interstitial H in amorphous Ga-Zn-O with an Ga/Zn atomic ratio of 2/1 by DD-PBE0 (remark: a learned potential made the glass; not checked against measurements; some of its traps are shallow in r2SCAN, and may ionise in a larger cell) => standard deviation over sites of the energy difference ΔE (hydroxyl adjacent to two trapped electrons minus hydride) at charge -1 0.42 eV
interstitial H in amorphous InGaZnO4 by HSE06 (relaxed in HSE06) (remark: a learned potential made the glass; not checked against measurements; some of its traps are shallow in r2SCAN, and may ionise in a larger cell) => standard deviation over sites of the energy difference ΔE (hydroxyl adjacent to two trapped electrons minus hydride) at charge -1 0.45 eV